DFT results

[r²SCAN+rVV10] HgThMoSe6 (space group P-4): crystallographic density D_x = 6.26 g/cm^3, decomposition energy (negative if stable) = 446 meV per atom, cohesion energy = 3.82 eV per atom, N(E_F) = 0.43 per eV per atom
[r²SCAN+rVV10] K2SrCdSb2 (space group Pmc21): crystallographic density D_x = 4.36 g/cm^3, decomposition energy (negative if stable) = -18 meV per atom, cohesion energy = 2.57 eV per atom
[r²SCAN+rVV10] Ag3ScZrTe5 (space group C2/m): crystallographic density D_x = 6.40 g/cm^3, decomposition energy (negative if stable) = 97 meV per atom, cohesion energy = 3.84 eV per atom
[r²SCAN+rVV10] SiP2N4S (space group Pca2_1): crystallographic density D_x = 2.86 g/cm^3, decomposition energy (negative if stable) = 89 meV per atom, cohesion energy = 4.86 eV per atom
[r2SCAN] Ag2Cu3O6 (space group P-1): crystallographic density D_x = 6.10 g/cm^3, decomposition energy (negative if stable) = 55 meV per atom, cohesion energy = 3.59 eV per atom, N(E_F) = 0.43 per eV per atom
[r²SCAN+rVV10] Ba3Mo2O9 (space group R-3c): crystallographic density D_x = 6.14 g/cm^3, decomposition energy (negative if stable) = -5 meV per atom, cohesion energy = 6.02 eV per atom
[r2SCAN] KAuO2 (space group Cmce): crystallographic density D_x = 6.75 g/cm^3, decomposition energy (negative if stable) = -122 meV per atom, cohesion energy = 3.41 eV per atom; vs experimental value: KAuO2 (Pmmm): density = 7.06 g/cm³ (X-ray powder diffraction)
[r2SCAN] Eu2Y2Se5 (space group C2/m): crystallographic density D_x = 5.46 g/cm^3, decomposition energy (negative if stable) = 13 meV per atom, cohesion energy = 5.06 eV per atom, N(E_F) = 0.12 per eV per atom
[r²SCAN+rVV10] Rb2CuPd2S4 (space group Fmmm): crystallographic density D_x = 4.44 g/cm^3, decomposition energy (negative if stable) = 34 meV per atom, cohesion energy = 3.78 eV per atom
[r2SCAN] CoPd5Si2 (space group Pmc2_1): crystallographic density D_x = 9.52 g/cm^3, decomposition energy (negative if stable) = 90 meV per atom, cohesion energy = 4.79 eV per atom, N(E_F) = 0.32 per eV per atom
[r2SCAN] Zr9C (space group C2/m): crystallographic density D_x = 6.45 g/cm^3, decomposition energy (negative if stable) = 27 meV per atom, cohesion energy = 6.08 eV per atom, N(E_F) = 0.71 per eV per atom
[r2SCAN] Cu2TaAl (space group Cm), no spin: crystallographic density D_x = 10.18 g/cm^3, cohesion energy = 5.05 eV per atom, N(E_F) = 0.408 per eV per atom
[LDA] Co5Ni2In11 (space group P1): crystallographic density D_x = 9.18 g/cm^3, decomposition energy (negative if stable) = 59 meV per atom, N(E_F) = 0.72 per eV per atom
[r²SCAN+rVV10] GeSeS3 (space group Pc): crystallographic density D_x = 3.21 g/cm^3, decomposition energy (negative if stable) = 29 meV per atom, cohesion energy = 3.41 eV per atom
[PBEsol] Ca6GaGeN2 (space group Fm-3m): crystallographic density D_x = 3.12 g/cm^3, decomposition energy (negative if stable) = 33 meV per atom, N(E_F) = 0.28 per eV per atom
[r2SCAN] Mn2NbSn (space group Fm-3m): crystallographic density D_x = 8.05 g/cm^3, decomposition energy (negative if stable) = 8 meV per atom, cohesion energy = 4.15 eV per atom, N(E_F) = 0.39 per eV per atom
[r²SCAN+rVV10] SiTe3 (space group P21/c): crystallographic density D_x = 4.62 g/cm^3, decomposition energy (negative if stable) = 44 meV per atom, cohesion energy = 3.10 eV per atom
[r²SCAN+rVV10] AgSiTe2 (space group P-1): crystallographic density D_x = 5.50 g/cm^3, decomposition energy (negative if stable) = 7 meV per atom, cohesion energy = 3.33 eV per atom
[r²SCAN+rVV10] NiAs-type MgSe (space group P6_3/mmc): crystallographic density D_x = 4.04 g/cm^3, decomposition energy (negative if stable) = 264 meV per atom, cohesion energy = 3.47 eV per atom; vs experimental value: MgSe (cubic): density = 4.2 g/cm³; MgSe (phase not stated): cohesive energy = 662 kJ/mol (heats of formation)
[r2SCAN] MgAl2SiO6 (space group R-3): crystallographic density D_x = 3.95 g/cm^3, decomposition energy (negative if stable) = 137 meV per atom, cohesion energy = 6.11 eV per atom
[r2SCAN] Ba3SnO5 (space group Immm), no spin: crystallographic density D_x = 6.38 g/cm^3, cohesion energy = 5.22 eV per atom
[r2SCAN] Sc2Co2NiCuIn2 (space group P-4m2): crystallographic density D_x = 7.50 g/cm^3, decomposition energy (negative if stable) = 48 meV per atom, cohesion energy = 4.18 eV per atom, N(E_F) = 0.40 per eV per atom
[r²SCAN+rVV10] FeGa2S5 (space group Pmn21): crystallographic density D_x = 4.06 g/cm^3, decomposition energy (negative if stable) = 78 meV per atom, cohesion energy = 3.94 eV per atom
[r²SCAN+rVV10] ZrSiSe4 (space group P2_1/c): crystallographic density D_x = 4.56 g/cm^3, decomposition energy (negative if stable) = 12 meV per atom, cohesion energy = 4.63 eV per atom
[r²SCAN+rVV10] Ni2MoS5 (space group Pmn2_1): crystallographic density D_x = 4.82 g/cm^3, decomposition energy (negative if stable) = 81 meV per atom, cohesion energy = 4.50 eV per atom, N(E_F) = 0.17 per eV per atom
[r2SCAN] Ti11CrAl6N6 (space group P31m): crystallographic density D_x = 4.41 g/cm^3, decomposition energy (negative if stable) = 45 meV per atom, cohesion energy = 5.60 eV per atom, N(E_F) = 0.44 per eV per atom
[r²SCAN+rVV10] ZrWMoO7 (space group Cm): crystallographic density D_x = 5.89 g/cm^3, decomposition energy (negative if stable) = 146 meV per atom, cohesion energy = 6.61 eV per atom, N(E_F) = 0.14 per eV per atom
[r2SCAN] TiGa2Sn2 (space group C2/m): crystallographic density D_x = 6.78 g/cm^3, decomposition energy (negative if stable) = 77 meV per atom, cohesion energy = 3.59 eV per atom, N(E_F) = 0.32 per eV per atom
[r2SCAN] Hg2ZnSe2Br2 (space group C2): crystallographic density D_x = 6.04 g/cm^3, decomposition energy (negative if stable) = 48 meV per atom, cohesion energy = 2.01 eV per atom
[r2SCAN] Mo2SiO6 (space group P2_1): crystallographic density D_x = 5.04 g/cm^3, decomposition energy (negative if stable) = 44 meV per atom, cohesion energy = 6.03 eV per atom, N(E_F) = 0.11 per eV per atom
[r²SCAN+rVV10] MnIn2Te3Se (space group Pmm2): crystallographic density D_x = 5.33 g/cm^3, decomposition energy (negative if stable) = 72 meV per atom, cohesion energy = 3.20 eV per atom
[r2SCAN] HfV2 (space group I41/amd), no spin: crystallographic density D_x = 9.59 g/cm^3, cohesion energy = 5.17 eV per atom, N(E_F) = 2.233 per eV per atom; vs experimental value: HfV2 (Laves C15, Fd-3m): density = 9.3 g/cm³